Simulation summary

Formula	Theory	Remark	Result
melt-quenched amorphous Te-Ga-Si (19 at.% Ga and 12 at.% Si, balance Te)	r2SCAN with HSE06's shift	a learned potential made the glass	index of refraction at 1550 nm 3.528
a-Co-B-P (24 at.% B and 10 at.% P, balance Co)	r²SCAN	a learned potential made the glass	density 7.805 g/cm^3; mean coordination 11.6; mean bond length ⟨d⟩ 2.360 Å; energy of formation ΔE_f -0.0780 eV/atom
melt-quenched amorphous indium tin silicon oxide (Sn/(In+Sn+Si) = 0.35, Si/(In+Sn+Si) = 0.14)	r²SCAN	a learned potential made the glass	ε(0) 13.9
melt-quenched amorphous tin silicon zinc oxide (Si/(Sn+Si+Zn) = 0.2, Zn/(Sn+Si+Zn) = 0.16)	r2SCAN with HSE06's shift	a learned potential made the glass	calculated E_g (Tauc) 2.61 eV; index of refraction at 633 nm 1.945
melt-quenched amorphous zirconium tantalum oxide (Ta/(Zr+Ta) = 0.32)	r2SCAN+rVV10	a learned potential made the glass	density 6.499 g/cm^3; Young's modulus 134 GPa; average coordination number of the cations 6.37; mean bond length ⟨d⟩ 2.093 Å; energy of formation ΔE_f -3.44 eV/atom
melt-quenched amorphous Ge-Se-As (35 at.% Se and 29 at.% As, balance Ge)	r2SCAN with HSE06's shift	a learned potential made the glass; this method failed a lab check: Tauc gap, between like materials	calculated E_g (Tauc) 0.786 eV
melt-quenched amorphous silicon hafnium aluminum oxide (Hf/(Si+Hf+Al) = 0.36, Al/(Si+Hf+Al) = 0.25)	r2SCAN with HSE06's shift	a learned potential made the glass	calculated E_g (Tauc) 5.97 eV; index of refraction at 633 nm 1.726
melt-quenched amorphous HfZrON (23 at.% Hf, 13.5 at.% Zr, 44.4 at.% O and 19 at.% N)	r²SCAN	a learned potential made the glass	ε(0) 23.1
melt-quenched amorphous zinc indium tungsten tin oxide (In/(Zn+In+W+Sn) = 0.31, W/(Zn+In+W+Sn) = 0.2, Sn/(Zn+In+W+Sn) = 0.11)	r2SCAN with HSE06's shift	a learned potential made the glass	calculated E_g (Tauc) 3.47 eV; index of refraction at 633 nm 2.077
melt-quenched amorphous Se-As-Ge-P (18 at.% As, 16 at.% Ge and 7 at.% P, balance Se)	r2SCAN+rVV10	a learned potential made the glass	density 4.147 g/cm^3; Young's modulus 15.7 GPa; mean coordination 2.57; mean bond length ⟨d⟩ 2.388 Å; energy of formation ΔE_f -0.108 eV/atom
amorphous La56Al33Zr11 oxide	r2SCAN with HSE06's shift	a learned potential made the glass	calculated E_g (Tauc) 5.42 eV; index of refraction at 633 nm 1.961
melt-quenched amorphous S-As-Ga (22 at.% As and 18 at.% Ga, balance S)	r2SCAN with HSE06's shift	a learned potential made the glass	index of refraction at 1550 nm 2.391
melt-quenched amorphous Te-Ge-As-Sb (24 at.% Ge, 10 at.% As and 8 at.% Sb, balance Te)	r2SCAN with HSE06's shift	a learned potential made the glass	index of refraction at 1550 nm 4.594
amorphous Ni64Si36	r²SCAN	a learned potential made the glass	density 7.154 g/cm^3; mean coordination 11.8; mean bond length ⟨d⟩ 2.481 Å; energy of formation ΔE_f -0.417 eV/atom
melt-quenched amorphous Te-Se-Ge-As (23 at.% Se, 22 at.% Ge and 6 at.% As, balance Te)	r2SCAN with HSE06's shift	a learned potential made the glass	index of refraction at 1550 nm 3.879
melt-quenched amorphous hafnium aluminum zirconium silicon oxide (Al/(Hf+Al+Zr+Si) = 0.27, Zr/(Hf+Al+Zr+Si) = 0.17, Si/(Hf+Al+Zr+Si) = 0.05)	r²SCAN	a learned potential made the glass	ε(0) 16.4
melt-quenched amorphous Se-Ge-Si (26 at.% Ge and 19 at.% Si, balance Se)	r²SCAN	a learned potential made the glass	ε(0) 13.2
melt-quenched amorphous SiZrON (31.1 at.% Si, 5.1 at.% Zr, 46.6 at.% O and 17.2 at.% N)	r2SCAN with HSE06's shift	a learned potential made the glass	calculated E_g (Tauc) 4.60 eV; index of refraction at 633 nm 1.750
melt-quenched amorphous silicon calcium oxide (Ca/(Si+Ca) = 0.49)	r2SCAN+rVV10	a learned potential made the glass	density 2.828 g/cm^3; Young's modulus 71.7 GPa; average coordination number of the cations 5.01; mean bond length ⟨d⟩ 2.075 Å; energy of formation ΔE_f -3.21 eV/atom
amorphous C69H31 at 2.512 g/cm³	r2SCAN+rVV10	a learned potential made the glass	Young's modulus 385 GPa; mean coordination 3.59; mean bond length ⟨d⟩ 1.498 Å; energy of formation ΔE_f 0.313 eV/atom; pressure 20 GPa
melt-quenched amorphous yttrium hafnium aluminum oxide (Hf/(Y+Hf+Al) = 0.3, Al/(Y+Hf+Al) = 0.2)	r²SCAN	a learned potential made the glass	ε(0) 18.2
melt-quenched amorphous Si:H (42 at.% H, density 1.881 g/cm³)	r2SCAN+rVV10	a learned potential made the glass	Young's modulus 56.5 GPa; mean coordination 3.98; mean bond length ⟨d⟩ 2.338 Å; energy of formation ΔE_f 0.170 eV/atom; pressure 1.9 GPa
amorphous Al55Hf35Si10 oxide	r²SCAN	a learned potential made the glass	ε(0) 12.3
melt-quenched amorphous Se-Ge-Ga-S (31 at.% Ge, 11 at.% Ga and 8 at.% S, balance Se)	r2SCAN+rVV10	a learned potential made the glass	density 4.472 g/cm^3; Young's modulus 26.7 GPa; mean coordination 2.91; mean bond length ⟨d⟩ 2.431 Å; energy of formation ΔE_f -0.300 eV/atom